| Formula | Symmetry | Theory | Elastic constant C13 [GPa] | Elastic constant C33 [GPa] | Elastic constant C44 [GPa] | Poisson's ratio (Hill average) | Longitudinal speed of sound in a polycrystal [km/s] | Transverse speed of sound in a polycrystal [km/s] |
|---|---|---|---|---|---|---|---|---|
| LiK<sub>2</sub>BiCl<sub>6</sub> | R3 | DFT-PBEsol | 13.95 | 20.95 | 6.42 | 0.352 | 3.044 | 1.455 |
| ordered Ba<sub>0.5</sub>Sr<sub>0.5</sub>ZnOS | P3m1 | DFT-PBEsol | 45.25 | 89.08 | 31.00 | 0.309 | 4.674 | 2.459 |